Simulation summary

Task: estimate the r2SCAN+D3(BJ) result for a 2D slab of In₈Te₂Se₃S₃ [Cm] (1 layer).
Answer: electron effective mass m* 0.22 m₀

Q: What does LDA give for a 2D slab of Y₂O₂BrI [P4mm] (2 layers) (remark: doubtful)?
A: The electron effective mass m* is 0.39 m₀.

Task: estimate the revTPSS result for MoKCs₂Cl₆ [Fm-3m] (remark: doubtful).
Answer: electron effective mass m* 2.13 m₀

Task: estimate the GLLB-SC result for Zn3STeSe [Cc].
Answer: electron effective mass m* 0.13 m₀

Q: What does HSE06 give for K2AuI5 [C2/m]?
A: The electron effective mass m* is 0.18 m₀.

Q: What does r2SCAN+D3(BJ) give for TeSePtS₆ [Cm]?
A: The electron effective mass m* is 0.56 m₀.

Task: estimate the r2SCAN+D3(BJ) result for LuYCl₂Br₄ [C2] (remark: doubtful).
Answer: electron effective mass m* 1.29 m₀

Task: estimate the r2SCAN+D3(BJ) result for a 2D slab of Pt₃SeS₅ [Cm] (1 layer) (remark: doubtful).
Answer: electron effective mass m* 0.39 m₀

Q: What does HSE06+D3(BJ) give for ReMo₃TaS₁₀ [Cm]?
A: The electron effective mass m* is 1.24 m₀.

Task: estimate the SCAN+rVV10 result for KNaC2 [Pnma] (remark: doubtful).
Answer: electron effective mass m* 1.41 m₀

Task: estimate the SCAN+rVV10 result for Ag2AuVSe4 [P-42m] (remark: doubtful).
Answer: electron effective mass m* 1.31 m₀

Q: What does PBEsol give for MgFr₂Se₂ [Ibam]?
A: The electron effective mass m* is 0.20 m₀.

Q: What does vdW-DF3-opt2 give for AgAuK₂O₄ [Amm2]?
A: The electron effective mass m* is 1.05 m₀.

Task: estimate the rVV10 result for a 2D slab of Ga₄In₂Te₃S₃ [Cm] (2 layers).
Answer: electron effective mass m* 0.27 m₀

Task: estimate the LDA result for In3GaTeSe3 [Pm] (remark: doubtful: the gap is so narrow that the bands may be inverted).
Answer: electron effective mass m* 0.06 m₀

Task: estimate the r2SCAN+rVV10 result for WMnAl₂O₈ [Cmmm].
Answer: electron effective mass m* 0.63 m₀